Simulation summary

At the r²SCAN level, the (001) face of monoclinic pentacopper silicide (Cu5Si) (space group No. 12) (slab: large) shows an adsorption energy of H by r2SCAN of 0.19 eV. At the r²SCAN level, the (100) face of cubic ScTaC2 (space group No. 227) shows an adsorption energy of H by r2SCAN of -0.75 eV, an adsorption energy of Cl by r2SCAN of -0.88 eV and an adsorption energy of H less that of Cl by r2SCAN of 0.14 eV. According to r²SCAN, the (11-22) surface of NiAs-type CuSn (space group P63/mmc) (slab: large) has an adsorption energy of H by r2SCAN of 0.09 eV, an adsorption energy of CO by r2SCAN of -0.56 eV and an adsorption energy of H less that of CO by r2SCAN of 0.65 eV. According to r²SCAN, the (001) face of tetragonal Ni2CuZn4 (space group No. 139) (slab: large) has an adsorption energy of H by r2SCAN of 0.19 eV, an adsorption energy of S by r2SCAN of -1.37 eV and an adsorption energy of H less that of S by r2SCAN of 1.56 eV. At the r²SCAN level, rhombohedral Hf3Os2Au2 (space group No. 146) shows an adsorption energy of H by r2SCAN of -1.17 eV. At the r²SCAN level, the (11-20) surface of TiMo2In2C2 (space group P63/mmc) shows an adsorption energy of H by r2SCAN of -0.81 eV. At the r²SCAN level, the (100) face of monoclinic Ta5Nb2Te (space group No. 14) (slab: large) shows an adsorption energy of H by r2SCAN of -0.59 eV, an adsorption energy of Cl by r2SCAN of -0.99 eV and an adsorption energy of H less that of Cl by r2SCAN of 0.40 eV. At the r²SCAN level, the (100) surface of PdBi2 (space group Pa-3) (slab: large) shows an adsorption energy of H by r2SCAN of 0.50 eV, an adsorption energy of CO by r2SCAN of -0.32 eV and an adsorption energy of H less that of CO by r2SCAN of 0.82 eV. According to r²SCAN, the (132) face of monoclinic ScHf8TiN12 (space group No. 12) (slab: large) has an adsorption energy of H by r2SCAN of -0.15 eV. At the r²SCAN level, tetragonal HfPt6Ag (space group No. 123) shows an adsorption energy of H by r2SCAN of -0.58 eV. According to r²SCAN, the (101) face of tetragonal YCoC (space group No. 131) (slab: large) has an adsorption energy of H by r2SCAN of -0.69 eV. At the r²SCAN level, the (001) face of monoclinic Sr2LaV2O7 (space group No. 11) shows an adsorption energy of H by r2SCAN of 0.18 eV. According to r²SCAN, the (011) face of monoclinic Co4GeAs3 (space group No. 6) (slab: large) has an adsorption energy of H by r2SCAN of -0.30 eV, an adsorption energy of S by r2SCAN of -1.02 eV and an adsorption energy of H less that of S by r2SCAN of 0.72 eV. At the r²SCAN level, the (10-10) face of hexagonal NiPt2Sn3 (space group No. 194) shows an adsorption energy of H by r2SCAN of -0.41 eV, an adsorption energy of S by r2SCAN of -0.55 eV and an adsorption energy of H less that of S by r2SCAN of 0.13 eV. At the r²SCAN level, the (11-2) surface of Mn5Si (space group C2/m) shows an adsorption energy of H by r2SCAN of -0.68 eV, an adsorption energy of S by r2SCAN of -2.48 eV and an adsorption energy of H less that of S by r2SCAN of 1.80 eV. According to r²SCAN, the (10-11) face of NiAs-type vanadium monotelluride (space group No. 194) (slab: large) has an adsorption energy of H by r2SCAN of 0.21 eV. At the r²SCAN level, the (001) surface of Y2Zr4C3N3 (space group P21/m) (slab: large) shows an adsorption energy of H by r2SCAN of 0.10 eV. At the r²SCAN level, the (001) face of monoclinic Ni11Pt2B12 (space group No. 12) (slab: large) shows an adsorption energy of H by r2SCAN of -0.40 eV, an adsorption energy of S by r2SCAN of -1.25 eV and an adsorption energy of H less that of S by r2SCAN of 0.85 eV. At the r²SCAN level, the (001) face of monoclinic Pd6B (space group No. 5) shows an adsorption energy of H by r2SCAN of -0.78 eV, an adsorption energy of O by r2SCAN of 0.89 eV and an adsorption energy of H less that of O by r2SCAN of -1.67 eV. At the r²SCAN level, trigonal NiAu7In (space group No. 149) (slab: large) (remark: −0.19 eV on another face) shows an adsorption energy of H by r2SCAN of 0.10 eV. At the r²SCAN level, the (100) face of orthorhombic YCu8 (space group No. 71) shows an adsorption energy of H by r2SCAN of -0.75 eV, an adsorption energy of S by r2SCAN of -3.31 eV and an adsorption energy of H less that of S by r2SCAN of 2.56 eV. At the r²SCAN level, orthorhombic Pd5CuSn2 (space group No. 55) (slab: large) shows an adsorption energy of H by r2SCAN of -0.52 eV, an adsorption energy of S by r2SCAN of -0.82 eV and an adsorption energy of H less that of S by r2SCAN of 0.30 eV. According to r²SCAN, the (311) face of cubic Ni2InO4 (space group No. 227) has an adsorption energy of H by r2SCAN of -1.61 eV, an adsorption energy of S by r2SCAN of 0.29 eV and an adsorption energy of H less that of S by r2SCAN of -1.90 eV. At the r²SCAN level, the (001) face of tetragonal Mn4Al7 (space group No. 139) (slab: large) shows an adsorption energy of H by r2SCAN of -0.02 eV, an adsorption energy of N by r2SCAN of -0.94 eV and an adsorption energy of H less that of N by r2SCAN of 0.92 eV. According to r²SCAN, the (001) face of tetragonal Sc6Hf8N15 (space group No. 87) (slab: large) has an adsorption energy of H by r2SCAN of 0.12 eV. At the r²SCAN level, the (120) surface of Ti2CuZnGe2 (space group Pmn21) (slab: large) shows an adsorption energy of H by r2SCAN of -0.32 eV. At the r²SCAN level, the (102) face of tetragonal RhPt2Cu (space group No. 123) shows an adsorption energy of H by r2SCAN of -0.56 eV, an adsorption energy of OOH by r2SCAN of 3.51 eV and an adsorption energy of H less that of OOH by r2SCAN of -4.06 eV. At the r²SCAN level, the (011) face of MnP-type platinum monogermanide (slab: large) shows an adsorption energy of H by r2SCAN of -0.25 eV, an adsorption energy of CO by r2SCAN of -0.68 eV and an adsorption energy of H less that of CO by r2SCAN of 0.44 eV. According to r²SCAN, the (001) face of tetragonal W10Ge10Si9 (space group No. 139) has an adsorption energy of H by r2SCAN of -0.25 eV, an adsorption energy of Cl by r2SCAN of -0.86 eV and an adsorption energy of H less that of Cl by r2SCAN of 0.61 eV. At the r²SCAN level, the (11-3) face of monoclinic Zn3Ga10GeAs14 (space group No. 5) (slab: large) shows an adsorption energy of H by r2SCAN of -0.81 eV, an adsorption energy of O by r2SCAN of 0.27 eV and an adsorption energy of H less that of O by r2SCAN of -1.07 eV. According to r²SCAN, the (010) face of orthorhombic molybdenum boron carbide (Mo2BC) (space group No. 63) has an adsorption energy of H by r2SCAN of -0.42 eV, an adsorption energy of CH3 by r2SCAN of 0.35 eV and an adsorption energy of H less that of CH3 by r2SCAN of -0.77 eV. At the r²SCAN level, the (001) face of orthorhombic MgRh2IrGaGe (space group No. 62) shows an adsorption energy of H by r2SCAN of -0.87 eV, an adsorption energy of OH by r2SCAN of -0.29 eV and an adsorption energy of H less that of OH by r2SCAN of -0.58 eV.